| Formula | Symmetry | Method | B_0 [GPa] |
|---|---|---|---|
| ordered Hg₀.₈Cd₀.₂S₀.₂Se₀.₈ | Imm2, orthorhombic | PBEsol | 53 |
| Li₂CaZnSb₂ | P-4m2, tetragonal | PBEsol | 37 |
| Pb₂CaMoO₆ | C2/m, monoclinic | N12 | 104 |
| half-Heusler lanthanum platinum bismuthide | - | PBEsol | 89 |
| WTi3N4 | Cmm2 | PET-OMat-S (machine-learned potential) | 293 |
| ordered GaP₀.₈Sb₀.₂ | I-4m2, tetragonal | MACE-MPA-0 (machine-learned potential) | 72 |
| SrPd2Sb | R-3m | PET-OMAD-S (machine-learned potential) | 61 |
| Hf₂WN | Immm, orthorhombic | PBEsol | 198 |
| ordered Hf₀.₅Zr₀.₅RuSb | P-4m2, tetragonal | HSE06 | 156 |
| BaSrZn2In2 | P-3m1 | HSE06 | 34 |
| Cu₂HgSnS₂Te₂ | C2, monoclinic | PET-OMAD-S (machine-learned potential) | 58 |
| Ga₅N₄Sb | R3m, rhombohedral | PET-MAD-S 1.6 (machine-learned potential) | 98 |